Calculated properties

- the gas-phase reaction AuMe3(C2Me2) → AuMe3 + butyne, C2Me2: 2-butyne, butyne: 2-butyne: a collision-limit estimate on r²SCAN-D4//PBE0-D3(BJ) (remark: not checked against measurements) maximum possible log10 k∞ at 200 °C, k∞ in s⁻¹ 8.7, maximum possible log10 k∞ at 300 °C, k∞ in s⁻¹ 10.3, maximum possible log10 k∞ at 400 °C, k∞ in s⁻¹ 11.4
- gas-phase ion-pair dissociation e⁻ + RuH(CO)₄ → Ru(CO)₄⁺ + H⁻ + e⁻: r²SCAN-D4//ωB97X-D3(BJ) (remark: not checked against measurements) thermodynamic energy threshold E_thr at 0 K 9.39 eV
- gas-phase dissociative ionization e⁻ + Zn(iBu) → Zn⁺ + iBu + 2 e⁻: r²SCAN-D4//ωB97X-D3(BJ) (remark: not checked against measurements) thermodynamic energy threshold E_thr at 0 K 10.01 eV
- gas-phase reaction Al(C₂H₅)₃ + N₂H₄ → Al(NH₂NH)(C₂H₅)₂ + C₂H₆: ωB97X-D3(BJ) length of the newly formed Al–N bond in the first product 1.84 Å, Mayer bond order between the newly bonded Al and N atoms in the first product 1.38, Hirshfeld charge q(Al) in the first product 0.50 e, length of the newly formed H–C bond in the second product 1.10 Å, H–C Mayer bond order in the second product (new bond) 0.98
- Sb-doped wurtzite GaN with Sb on 16.7% of cation sites, fully relaxed, single Ga₄₀Sb₈N₄₈ SQS: LDA (remark: not checked against measurements; the gap is narrow, which makes responses unsure) k_t² 0.0 %
- In-Zn-O in the amorphous phase (In:Zn at. ratio 1:3), O atom (bonded to 4 Zn; 3.33 Å from the defect) at an O vacancy (charge 0; the missing O was bonded to 1 In and 3 Zn; nearest metals Zn at 1.4 Å, Zn at 1.8 Å, In at 2.0 Å, Zn at 2.5 Å and Zn at 3.1 Å): r2SCAN (remark: such values missed their lab check; a learned potential made the glass; the structure isn't a minimum in HSE06) ¹⁷O QCC (C_Q) -2.29 MHz, asymmetry η_Q of the quadrupole coupling tensor 0.17
- amorphous In-Zn oxide (In:Zn = 2:1), O atom (bonded to 2 In and 2 Zn; 3.42 Å from the defect) at an O vacancy (charge +2; the missing O was bonded to 1 In and 3 Zn; nearest metals Zn at 2.0 Å, Zn at 2.0 Å, Zn at 2.3 Å, In at 2.7 Å and In at 3.3 Å): r2SCAN (remark: not checked against measurements; a learned potential made the glass; without the cell's charged background, about 0.2 eV higher per unit of positive charge; with the core hole its sign may differ) initial-state O 1s core-level binding energy shift relative to the O average in the defect-free film 0.02 eV, initial-state chemical shift of the O 1s XPS binding energy from the same atom's defect-free value 0.36 eV
- the reaction CCCCC* → CCCC* + C* on Al-terminated θ-CuAl2(001): harmonic transition-state theory on r²SCAN+rVV10//rev-vdW-DF2 (remark: the same calculation in rev-vdW-DF2 missed its lab check on barriers; the surface itself rearranges) log10 k_f(200 °C) in s⁻¹ -9.3, log10 k_f(300 °C) in s⁻¹ -5.4, log10 k_f(400 °C) in s⁻¹ -2.7, log10(k_rev/s⁻¹) at 300 °C, per site at unit coverages 0.3
- In₂O₃ (amorphous), O atom (bonded to 3 In; 2.79 Å from the defect) at interstitial H (charge -1; as a hydroxyl; nearest metals In at 2.6 Å, In at 2.7 Å, In at 2.7 Å, In at 3.2 Å and In at 3.2 Å): HSE06 on r²SCAN geometries (remark: such values missed their lab check; a learned potential made the glass; it may ionize in a larger cell; metals trap two of the electrons, and in HSE06 such forms are almost never as stable as charge +1; includes a lasting rearrangement of the glass) ¹⁷O QCC (C_Q) 4.78 MHz
- amorphous InGaZnO₄ with a low mass density of 4.75 g cm⁻³, O vacancy (charge +1; the missing O was bonded to 2 In and 1 Ga; nearest metals Ga at 1.8 Å, In at 2.1 Å, Zn at 3.3 Å, In at 3.5 Å and In at 3.7 Å): HSE06 (remark: not checked against measurements; a learned potential made the glass) ΔE vs. the mean of the q+1 and q−1 charge states (state q never stable if ΔE > 0) 0.81 eV
- pair of neutral Ca and Ni atoms in vacuum, Φ = V/V_C, with V_C the bare-nucleus Coulomb repulsion, lowest electronic state found: scalar-relativistic r²SCAN (remark: not checked against measurements) Coulomb screening function at an internuclear distance of 1.1 Å 0.00499, Coulomb screening function at an internuclear distance of 1.2 Å 0.00314, Coulomb screening function at an internuclear distance of 1.3 Å 0.00186, Coulomb screening function at an internuclear distance of 1.4 Å 0.00100, Coulomb screening function at an internuclear distance of 1.5 Å 0.000442, Coulomb screening function at an internuclear distance of 1.6 Å 8.33e-05
- Y adatom on a freestanding 2H-WS₂ monolayer: HSE06 (remark: the same atoms are lower as another defect; such values missed their lab check) E(1+/0) - E_VBM 1.60 eV, E_CBM - E(1+/0) 0.76 eV, defect level ε(+1/0) with respect to the vacuum level -4.52 eV, E(0/1−) - E_VBM 2.68 eV, E_CBM - E(0/1−) -0.32 eV, defect level ε(0/-1) with respect to the vacuum level -3.43 eV
- bare C54-TiSi2(001), O atom (bonded to H and C, and to Ti of the surface) of intact adsorbed MeOH, coverage 0.64 per nm²: RPBE ΔSCF on r²SCAN+rVV10 geometries (remark: not checked against measurements; the thin slab distorts; the surface is metastable, as it has a lower form) core-level O 1s binding-energy shift (relative to O bonded to H and C in gaseous MeOH, after adding the adsorbate-free surface's work function) -1.22 eV
- Zn-Ti co-doped wurtzite AlN with 12.5% Zn and 12.5% Ti on the cation sites, stress-free, Al₃₆Zn₆Ti₆N₄₈ SQS supercell, one configuration, monodomain: LDA (remark: not checked against measurements) piezoelectric tensor element e33 1.96 C/m², piezoelectric tensor element e31 -0.67 C/m², piezoelectric tensor element e15 -0.29 C/m², e31,f -1.53 C/m²
- the gas-phase ion-pair formation e⁻ + TiCl3(NHMe) → TiCl2(NHMe)⁺ + Cl⁻ + e⁻: ωB97M-V//ωB97X-D3(BJ) (remark: not checked against measurements) thermodynamic energy threshold E_thr at 0 K 8.28 eV
- InAs (space group F-43m) doped with 6.6×10²⁰ cm⁻³ Sn occupying 3.7% of the In sublattice, non-SOC calculation, ordered array of charge-neutral dopants, undoped r2SCAN+rVV10 cell parameters: TASK on r²SCAN geometries (remark: the same calculation in HSE06 missed its lab check; the band is ill-defined at some k-points; the sampled k-points may miss some valleys) electron conductivity effective mass 0.265 m_e, bare free-carrier plasmon energy 1.85 eV
- TiCl₄ on clean Mo(110), coverage 0.89 per nm², reacted: split into TiCl2 (on Mo) and 2 × Cl (on Mo), 2 Ti-Cl bonds opened: rev-vdW-DF2 (remark: the same calculation in r2SCAN+rVV10 missed its lab check; other products may be lower) adsorption energy with surface reaction, referenced to the gas-phase molecule (exothermic negative) -3.78 eV
- single Mo atom adsorbed at an A-type, square-microfaceted step of Cu(111): RPBE (remark: the same calculation in r2SCAN+rVV10 missed its lab check on metal adatoms; the adatom is metastable, as it's lower once it enters or rearranges the surface) adsorption energy of the adatom attached to the step from the lower terrace, free-atom reference (negative = bound) -2.756 eV
- lone tungsten adatom on a pseudomorphic Al monolayer film on Ru(0001): PBEsol (remark: not checked against measurements; functionals disagree on its spin; the added element's arrangement is assumed) adatom migration barrier for hopping in the most favourable direction 0.286 eV
- Ga₂O₃ (amorphous), O atom (bonded to 3 Ga; 3.47 Å from the defect) at interstitial H (charge -1; as a hydroxyl; nearest metals Ga at 2.5 Å, Ga at 2.5 Å, Ga at 2.8 Å, Ga at 3.0 Å and Ga at 3.0 Å): r2SCAN (remark: not checked against measurements; a learned potential made the glass; metals trap two of the electrons, and in HSE06 such forms are almost never as stable as charge +1; includes a lasting rearrangement of the glass; without the cell's charged background, about 0.2 eV higher per unit of positive charge; with the core hole its sign may differ) initial-state O 1s core-level binding energy shift relative to the O average in the defect-free film -0.13 eV, initial-state chemical shift of the O 1s XPS binding energy from the same atom's defect-free value -0.25 eV
- one As atom in Ti(0001) (substitutional site, top surface layer): r²SCAN+rVV10 on rescaled rev-vdW-DF2 geometries (remark: the same calculation in rev-vdW-DF2 missed its lab check on pure metals; magnetic, but relaxed without spin) E_subst for As replacing Ti, with μ(As) = E(AsH₃, gas) − (3/2)E(H₂, gas) and μ(Ti) = E(solid Ti) per atom -3.86 eV, impurity segregation energy, E(this site) − E(same site type 4.5 Å deep) -1.21 eV
- bond cleavage in SiH₂Cl₂* yielding SiHCl₂* and H* on the Ni/Si-terminated (111) facet of NiSi decorated with Si adatoms at 2.6 nm⁻², surface cell area 1.16 nm²: RPBE//rev-vdW-DF2 (remark: not checked against measurements) reaction energy E_rxn, non-interacting separate adsorbates -0.74 eV
- the transition state of the gas-phase reaction HN(CH3)2 + SiH(NH2)3 → H2 + Si(NH2)3(N(CH3)2), singlet path; second reactant: a molecular model of a hydride on nitride; surface modeled: silicon nitride: ωB97X-D3(BJ) length of the H-N bond being cleaved 1.21 Å, H–N Mayer BO (bond being broken) 0.46, length of the Si-H bond being cleaved 2.04 Å, Si–H Mayer BO (bond being broken) 0.42, H···H distance (forming bond) 1.14 Å, Mayer bond order of the forming H-H bond 0.49
- aqueous conversion of [Zr(C2H5NO2)(OH)2(H2O)4]²⁺ (distorted dodecahedral, singlet, ligand bound by 2 carboxyl O, protonated at amine N) to [Zr(C2H5NO2)(OH)2(H2O)5]²⁺ (dodecahedral, singlet, ligand bound by 1 carboxyl O, protonated at amine N), balanced by liquid water; ligand, in any protonation state: glycinate: r²SCAN-D4/SMD//B3LYP-D4 with no outer waters (remark: not checked against measurements) ΔG⦵ at 25 °C 14.7 kJ mol⁻¹
- one Pd atom on free-standing 1H-MoS₂ single layer with one column of S (upper and lower) substituted by O: r²SCAN+rVV10 (remark: this method missed its lab check; a site away from the opening is lower) binding energy at the most stable site, relative to the free atom (positive = bound) 2.38 eV, lowest-energy-site energy with respect to bulk palladium 2.06 eV, energy relative to an adatom on the pristine sheet at its deepest site 0.27 eV
- gaseous Si(OEt)⁺, singlet, cation of: ethoxosilicon: ωB97X-D3(BJ) zero-point energy E_ZP 1.947 eV
- monoclinic (P21/c) HfO2 with Ce on 6.25% of the cation sites, clamped to the polar phase's (111) plane at +1% biaxial strain, in its own lowest orientation, one quasi-random Hf30Ce2O64 cell: HSE06 on r²SCAN+rVV10 geometries (remark: not checked against measurements; the monoclinic phase is strongly distorted) theoretical electronic band gap (counting any defect levels) 4.04 eV
- Al_Co substitution at the Σ11 (113)[11̄0] STGB in CaF2-type CoSi₂, with 1.07 solute atoms per square nanometre: r2SCAN (remark: not checked against measurements) minimum E_seg with respect to an equivalent bulk CoSi₂ site (negative if bound) -0.89 eV
- hydroxylated hexagonal La2O3(0001), with 10.0 OH per nm², S atom (in C2H5S; bonded to C, and to 2 La of the surface; accepting an H bond from O) of the adsorbed product of the step OH* + EtSH → SEt* + H2O, coverage 0.83 per nm²: r²SCAN+rVV10 (remark: one of several forms of this termination; the surface is metastable, as it has a lower form; the product may have lower forms) r(S-C) 1.83 Å, shortest S–La bond length to the surface 3.08 Å, longest S–La bond length to the surface 3.18 Å, H-bond distance as acceptor, measured to the H on the donor O 2.40 Å, height relative to the topmost heavy atom of the surface before adsorption 0.8 Å
- SiH₃-H oxidation at the Si-H bond (oxidant: H₂O₂, solvent: water), 3 extra explicit waters, c(etchant) = 1 mol/L, oxidation in one step: ωB97M-V/SMD//B3LYP-D4 (remark: this method missed its lab check; the change with temperature is unreliable) Gibbs free energy barrier at 80 °C (largest rise from the reactants or any preceding minimum) 149.3 kJ mol⁻¹, log₁₀(k_TST/s⁻¹) per bond (80 °C, [etchant] = 1 M) -9.2
- dissociation of WO⁺ into W and O⁺ in the gas phase: ωB97M-V//ωB97X-D3(BJ) (remark: not checked against measurements; includes a large, rough spin-orbit shift; a ground state's spin is unsure) ΔE of dissociation at 0 K 13.03 eV
- gaseous Ir(Me-amd), name: (N,N'-dimethylacetamidinato)iridium: binary-encounter-Bethe (BEB) theory on Hartree-Fock orbitals with an ωB97M-V threshold (remark: not checked against measurements; Hartree-Fock's electronic state may differ from DFT's) Maxwellian-averaged ionization rate coefficient at an electron temperature of 2 eV 2.5e-15 m³/s, Maxwellian-averaged ionization rate coefficient at an electron temperature of 3 eV 1.1e-14 m³/s, Maxwellian-averaged ionization rate coefficient at an electron temperature of 5 eV 4.8e-14 m³/s, Maxwellian-averaged ionization rate coefficient at an electron temperature of 10 eV 1.9e-13 m³/s